DFT results

Ge4Se3S (P-1), Gd on Ge's site, an ordered alloy, on the 2i site with 1 S + 2 Se neighbours at a mean 2.53 Å; HSE06 hybrid DFT (remark: a further charge may be stable; this method missed its lab check); highest stable charge state: 1 e; minimum stable charge state: 0.00 e
stibnite (antimony sulfide), interstitial gold atom; r²SCAN+rVV10 with HSE06 band edges (remark: a lower state may be missing; a charge may not be stable; a further charge may be stable); highest stable charge state: 3 e
cubic ordered InAs0.25P0.75 (#215), interstitial iron atom, an ordered alloy; HSE06 hybrid DFT (remark: a lower state may be missing; a further charge may be stable; this method missed its lab check); highest stable charge state: 2 e; minimum stable charge state: 0.00 e
zinc-blende ZnS, interstitial palladium atom; DD-RSH-CAM (remark: a lower state may be missing; a further charge may be stable; this method missed its lab check); highest stable charge state: 2 e; minimum stable charge state: 0.00 e
cubic ordered Mg0.25Zn0.75Se (#215), substitutional scandium impurity at the magnesium site, an ordered alloy; DD-RSH-CAM (remark: a further charge may be stable; this method missed its lab check); highest stable charge state: 1 e; minimum stable charge state: 0.00 e
indium(III) nitride, substitutional strontium impurity at the indium site; HSE06 hybrid DFT (remark: this method missed its lab check); highest stable charge state: 0.00 e; minimum stable charge state: -1 e
Mg3CdTe4 (P-43m), Hf on Cd's site, an ordered alloy; r²SCAN+rVV10 with HSE06 band edges; highest stable charge state: 2 e; minimum stable charge state: 0.00 e
monoclinic BiSbTe3 (#10), interstitial zinc atom, an ordered alloy; HSE06 hybrid DFT (remark: a further charge may be stable; a lower state may be missing; this method missed its lab check); highest stable charge state: 2 e; minimum stable charge state: 0.00 e
MgZnO2 (Pmc21), La on Zn's site, an ordered alloy; DD-RSH-CAM (remark: a further charge may be stable; this method missed its lab check); highest stable charge state: 1 e; minimum stable charge state: 0.00 e
rock-salt lead(II) selenide (#225), substitutional antimony impurity at the selenium site; HSE06 hybrid DFT (remark: this method missed its lab check); highest stable charge state: 0.00 e; minimum stable charge state: -1 e
zinc-blende BP (F-43m), interstitial Mn; HSE06 hybrid DFT (remark: a lower state may be missing; a charge may not be stable; this method missed its lab check); highest stable charge state: 2 e
tetragonal ordered AlSb0.5As0.5 (#115), substitutional selenium impurity at the arsenic site, an ordered alloy; HSE06 hybrid DFT (remark: this method missed its lab check); highest stable charge state: 1 e; minimum stable charge state: 0.00 e
tetragonal zirconium dioxide, substitutional indium impurity at the zirconium site; r²SCAN with HSE06 band edges (remark: a further charge may be stable; this method missed its lab check); highest stable charge state: 1 e; minimum stable charge state: -1 e
tetragonal ordered Mg0.5Zn0.5Se (#115), substitutional beryllium impurity at the zinc site, an ordered alloy; DD-RSH-CAM (remark: a charge may not be stable; a further charge may be stable); highest stable charge state: 2 e; minimum stable charge state: 0.00 e
orthorhombic silicon carbodiimide nitride (#41), substitutional gadolinium impurity at the carbon site; HSE06 hybrid DFT (remark: a further charge may be stable; not checked against measurements); highest stable charge state: 3 e; minimum stable charge state: -1 e
CuAu-ordered Ga0.5Al0.5As (#115), substitutional vanadium impurity at the gallium site, an ordered alloy; r²SCAN with HSE06 band edges (remark: this method missed its lab check); highest stable charge state: 0.00 e; minimum stable charge state: -1 e